Simulation summary

compound & symmetry & method & difference between the lowest direct and fundamental band gaps (E_dir − E_g) in DD-r2SCANH [eV] \\
\hline
lithium zinc chloride & Pmn21, #31 & DD-r2SCANH with spin-orbit coupling & 0.00 \\
Cs2AgCuO2 & C2/m, #12 & DD-r2SCANH with spin-orbit coupling & 0.08 \\
scandium orthoaluminate & R3c, #161 & DD-r2SCANH & 0.16 \\
rubidium hydroxide & Cmc21, #36 & DD-r2SCANH with spin-orbit coupling & 0.00 \\
CaIn2P2 & P63/mmc, #194 & DD-r2SCANH with spin-orbit coupling & 0.20 \\
LiGa2SbO6 & Pmn21, #31 & DD-r2SCANH with spin-orbit coupling & 0.00 \\
YSc2Se3I3 & Pmmn, #59 & DD-r2SCANH with spin-orbit coupling & 0.08 \\
KBaNbO4 & Cm, #8 & DD-r2SCANH with spin-orbit coupling & 0.31 \\